Calculations on TaAl6 [I4/mmm] with MACE-MPA-0 (machine-learned potential) yield a lowest optical phonon at the zone centre (negative if imaginary) of 44.88 cm⁻¹. With r2SCAN+D3(BJ), we obtain for neutral Lu(i) in Lu2O2Se [P63/mmc, No. 194] (supercell of 30 atoms) a computed widest gap near the Fermi level of 1.381 eV and a computed gap between filled and empty levels of 0.000 eV. Calculations on Ta2NbP(010) [Cmcm, No. 63] (thickness t = 14.4 Å) with mBEEF (remark: doubtful: it includes the strain energy of another functional's geometry) yield a surface energy of 2.63 J/m2. With HISS, we obtain for the (001) surface of LaAl3O6 [C2/c] (5.4 Å film) an electron affinity of 1.15 eV. With MS-B86bl, we obtain for Zr4IrPt7Ag4 [C2/m, No. 12] (close dopant pair) (remark: doubtful: it includes the strain energy of another functional's geometry) an interaction energy of the pair (negative for attraction) of 0.028 eV. With optPBE-vdW, we obtain for W4SeS2Te5 [Cm] (remark: doubtful: it includes the strain energy of another functional's geometry) an energy of mixing from W4Se3Te5 and W4S3Te5 in the Cm structure of 1.001 meV/atom. Calculations on neutral C(i) in PdTe2 [Pnma, No. 62] (24-atom simulation cell, Te-rich chemical potentials) with MACE-MPA-0 (machine-learned potential) yield a formation energy of 3.11 eV. With PBEsol, we obtain for Ba(K) (9-fold site) in Ruddlesden-Popper K3Ni2F7 (1 out of 6) (remark: not the ground state) a net spin moment of the cell of 7 μB and a largest spin moment on one atom of 1.561 μB. With vdW-DF3-opt2, we obtain for Cu(Ag) in AgGa2Se4 [P-42m, No. 111] (1 out of 4) (remark: doubtful: it includes the strain energy of another functional's geometry) a substitution energy of -0.26 eV. Calculations on Li8PtO6 [R-3, No. 148] with BLYP yield a computed widest gap near the Fermi level of 2.394 eV and a computed gap between filled and empty levels of 2.394 eV. With HSE06, we obtain for a two-dimensional structure of Zr6S3Se8Cl (middle dopant pair) (remark: doubtful) a work function of 5.01 eV. Calculations on Y2AuZn(110) [Fm-3m, No. 225] (thickness t = 10.0 Å) with LDA yield a density of states within about 0.2 eV of the Fermi level of 0.780 states/eV per atom. With PBEsol+DMFT, we obtain for W(Cr) (site 3 of 3) in Ba5Cr5O14 [P-3m1, No. 164] (1 out of 5) (remark: not the ground state) a largest lasting moment of a d shell in the paramagnet of 2.882 μB and a largest instantaneous moment of a d shell of 3.034 μB. With HSE06, we obtain for the (100) surface of YGe [Pnma] (15.8 Å film) a computed band gap of 0.00 eV. As measured, bulk YGe (Cmcm) has a band gap of 0 eV (metallic, no gap). Calculations on MoRuNi [P21/m, No. 11] with PBEsol yield an elastic Debye temperature of 463.3 K. Calculations on Mg3IrCu2(10-10) [P-3m1, No. 164] (thickness t = 7.6 Å) with r2SCAN+SOC yield a work function of 3.43 eV. With SCAN+rVV10, we obtain for Pt2Cu(0001) [P63/mmc, No. 194] (thickness t = 19.7 Å) a work function of 5.90 eV. Calculations on Cu2SiS3 [Cmc21, No. 36] with HSE06 yield a volume of 17.9 Å³/atom. With HSE06, we obtain for ZrAu2Al(110) [Fm-3m, No. 225] (thickness t = 4.6 Å) a computed band gap of 0.00 eV. Calculations on Sb(Si) in Fe2Si [P-3m1, No. 164] (16.7% Sb doping) with r2SCAN+rVV10 yield a density of states within about 0.4 eV of the Fermi level of 0.630 states/eV per atom, a spin polarisation near the Fermi level of -39.08 %, a net spin moment of the cell of 25.59 μB and a largest spin moment on one atom of 2.839 μB. With PBEsol+DMFT, we obtain for a neutral Ir vacancy (site 1 of 3) in FeIr7 [Fm-3m] (32-atom cell) a largest lasting moment of a d shell in the paramagnet of 1.213 μB and a largest instantaneous moment of a d shell of 2.196 μB. Calculations on Cs4Se2Te3S [P1] with HSE06 yield a mean distance from Te to its nearest neighbour of 2.577 Å. Calculations on VNi2Al [Fm-3m, No. 225] with HSE06 yield a density of states within about 0.4 eV of the Fermi level of 0.510 states/eV per atom. With r2SCAN, we obtain for neutral V(Y) (next to 1 Ag, 12 Ni and 3 Y) in Y3Ni8Ag [Cm, No. 8] (supercell of 36 atoms) a density of states within about 0.4 eV of the Fermi level of 0.890 states/eV per atom. Calculations on TiOCl [Pmmn, No. 59] with LDA yield a density of states within about 0.2 eV of the Fermi level of 0.513 states/eV per atom. Calculations on neutral He(i) in YRuGa5 [P4/mmm, No. 123] (supercell of 28 atoms) with r2SCAN yield a largest shift of a host atom of 0.093 Å. Calculations on RbAuC2 [P4/mmm] with HSE06 yield a formation energy of 0.15 eV/atom. Calculations on AgZn2GaS4(100) [I-42m, No. 121] (thickness t = 8.2 Å) with r2SCAN yield a computed band gap of 1.89 eV. Calculations on Ga2SSeTe(010) [Cc, No. 9] (thickness t = 10.3 Å) with LDA yield an ionization potential of 5.28 eV. With HSE06, we obtain for Sc2BiSbO8 [Immm, No. 71] a bulk modulus of 183 GPa. Calculations on Pd(Cu) (site 1 of 2) in Cu6InGa [P-6m2, No. 187] (1 out of 36) with PET-OMat-S (machine-learned potential) yield a substitution energy of -0.73 eV. With PBEsol, we obtain for Ba2HfTiS6 [P4mm, No. 99] a lattice constant a of 6.841 Å, a lattice constant c of 4.924 Å, a density of 4.997 g/cm³, a mean distance to the nearest neighbour of 2.567 Å and a mean distance from Ti to its 6 nearest neighbours of 2.406 Å.